Na4Li4HfTiO8 (P-1, no. 2) was studied in DFT (PBEsol), where its volume equals 11 Å³ per atom. C3H3BrN2O3 (P21/m) (+0.5% biaxial strain in the (001) plane) was studied in rVV10, where its energy relative to the unstrained cell equals 0.042 meV/atom and its mean in-plane stress, positive in tension equals 0.093 GPa. Nb3Al2Mo3 (Immm, no. 71) was studied in hybrid DFT (HSE06), where its energy of formation equals -0.2 eV per atom. SrCaMg2Cu4 (P4/mmm, no. 123) (uniaxial [100] strain of -2%) was studied in PET-OMAD-S (machine-learned potential), where its energy relative to the unstrained cell equals 0.781 meV/atom and its uniaxial stress, positive in tension equals -0.603 GPa. Within PBEsol+SOC, PrAgAl3 (I4mm, no. 107) (biaxially strained by +1.5% in the (100) plane) is found to have a net moment of 0.4 μB per atom. Within DFT (r2SCAN), TiCu3Al8 (C222) (at 6 GPa) is found to have a longest distance from Ti to its first shell of neighbours of 2.594 Å and a change in volume of -5.395 %. ZrVCu2Ga4 (P4mm, no. 99) (uniaxial [100] strain of -3%) was studied in hybrid DFT (HSE06), where its density of states within about 0.2 eV of the Fermi level equals 0.412 states/eV per atom, its energy relative to the unstrained cell equals 6.027 meV/atom and its uniaxial stress, positive in tension equals -3.966 GPa. Within DFT (r2SCAN), Ti4CrN4 (I4/m, no. 87) is found to have a density of states within about 0.2 eV of the Fermi level of 0.396 states/eV per atom, a spin polarisation near the Fermi level of -20.90 % and a largest spin moment on one atom of 2.026 μB. Within r2SCAN+rVV10, Pt2S2SeTe (P1, no. 1) (P1 atomic arrangement with 58% mixed pairs) (remark: doubtful: it includes the strain energy of another functional's geometry) is found to have an energy relative to the Cm order with 46% unlike pairs of -11.56 meV/atom. Within DFT (LDA), Mn2AgSnTe4 (I-42m, no. 121) is found to have a density of states within about 0.2 eV of the Fermi level of 0.512 states/eV per atom and a largest spin moment on one atom of 4.341 μB. Within hybrid DFT (HSE06), LiAg2TaSe4 (P-42m, no. 111) is found to have a volume of 31 Å³ per atom. CaNa2I4 (C2/m, no. 12) was studied in GW (G₀W₀@r2SCAN), where its calculated band gap equals 5.9 eV.